Computed values

Calculations on TaVCoPt in Pmmm with r²SCAN yield a field gradient Vzz (Pt) of -10.9 ×10²¹ V/m² and a field gradient's asymmetry (Pt) of 0.21.